Computed values

* Sn2GeSi in Pmm2, #25, under biaxial strain of +1% in the (001) plane, other dimensions fixed: PBE near-Fermi-level density of states (DOS, window half-width ≈ 0.2 eV) 0.054 states/eV per atom